r²SCAN predicts that In3P2As (P-3m1) (-1% uniaxial strain along [0001]) has an average transverse strain of 0.307 %.

r²SCAN predicts that TiSi2C3 (P63mc) (+2% uniaxial strain along [0001]) has an average transverse strain of -0.307 %.

HSE gives BaCaAs2 (P-6m2) (uniaxial strain ε = -2% along [1-100]) an average transverse strain of 0.555 %.

r²SCAN gives Ba3Sc2Cu2O5S2 (I4/mmm) (uniaxial strain ε = -1.5% along [001]) an average transverse strain of 0.365 %.

r²SCAN gives Mg6NiPtPd4 (I4/mmm) (-0.8% uniaxial strain along [001]) an average transverse strain of 0.327 %.

r²SCAN predicts that GaAl3N4 (P3m1) (+2.4% uniaxial strain along [0001]) has an average transverse strain of -0.419 %.

r²SCAN gives Al5C3N (P63mc) (-0.5% uniaxial strain along [11-20]) an average transverse strain of 0.107 %.

r²SCAN gives Co2NiGe2 (R3m) (uniaxial strain ε = -1.6% along [11-20]) an average transverse strain of 0.668 %.

r²SCAN gives TiCoSi (P-62m) (uniaxial strain ε = +2.4% along [11-20]) an average transverse strain of -0.635 %.

r²SCAN predicts that CaSiTeO6 (P-6c2) (uniaxial strain ε = +4.5% along [0001]) has an average transverse strain of -0.444 %.

r²SCAN+D3(BJ) predicts that β-As2Te3 (uniaxial strain ε = -4.5% along [0001]) has an average transverse strain of 1.012 %.

r²SCAN predicts that Mg3ZnO4 (P3m1) (uniaxial strain ε = +1% along [0001]) has an average transverse strain of -0.261 %.

r²SCAN gives 4H-ZnS (uniaxial strain ε = -0.8% along [0001]) an average transverse strain of 0.183 %.

r²SCAN predicts that D022 VNi3 (I4/mmm) (uniaxial strain ε = -0.8% along [001]) has an average transverse strain of 0.280 %.

HSE predicts that Cs5AgCl4 (I4/mmm) (-0.8% uniaxial strain along [001]) has an average transverse strain of 0.104 %.

HSE predicts that SiC (P3m1) (uniaxial strain ε = -1.5% along [11-20]) has an average transverse strain of 0.215 %.

r²SCAN predicts that hcp Al (uniaxial strain ε = +1.6% along [0001]) has an average transverse strain of -0.512 %.

r²SCAN gives CaCuO2 (P4/mmm) (+0.75% uniaxial strain along [110]) an average transverse strain of -0.154 %.

HSE gives SrCdBiF (P4/nmm) (uniaxial strain ε = +1% along [110]) an average transverse strain of -0.367 %.

r²SCAN predicts that Ge6SiC (R3m) (+1% uniaxial strain along [0001]) has an average transverse strain of -0.163 %.

r²SCAN gives In5NP4 (R3m) (uniaxial strain ε = -3% along [0001]) an average transverse strain of 0.800 %.

HSE predicts that Pb3SnSTe3 (R3m) (-1% uniaxial strain along [0001]) has an average transverse strain of 0.273 %.

r²SCAN gives Na2LiAg3C6 (R32) (uniaxial strain ε = +2.25% along [11-20]) an average transverse strain of -0.799 %.

r²SCAN predicts that GaAl2N2P (P3m1) (uniaxial strain ε = -1.5% along [11-20]) has an average transverse strain of 0.394 %.

HSE predicts that Mg2AgGaTe4 (I-42m) (+1.5% uniaxial strain along [001]) has an average transverse strain of -0.575 %.

r²SCAN gives Al2AsSb (R3m) (uniaxial strain ε = +0.5% along [11-20]) an average transverse strain of -0.119 %.

GGA-PBEsol gives NiO (R-3m) (uniaxial strain ε = -1.5% along [11-20]) an average transverse strain of 0.565 %.

r²SCAN predicts that AlSiCN (P3m1) (-2.4% uniaxial strain along [11-20]) has an average transverse strain of 0.427 %.

r²SCAN gives NiAs-type NbS (uniaxial strain ε = -2% along [1-100]) an average transverse strain of 0.651 %.

r²SCAN gives BaIrRhO6 (P312) (uniaxial strain ε = -0.5% along [0001]) an average transverse strain of 0.076 %.

r²SCAN predicts that GeSi2 (I-4m2) (-1.2% uniaxial strain along [001]) has an average transverse strain of 0.325 %.

r²SCAN gives RbAuC2 (P4/mmm) (-3% uniaxial strain along [001]) an average transverse strain of 0.038 %.